crystal & space group & system & theory & ionization energy [eV] \\
\hline
Ge$_{2}$Si$_{3}$ & C2/m & (001)-oriented surface, film thickness: 10.7 Å, termination: H & LDA & 4.91 \\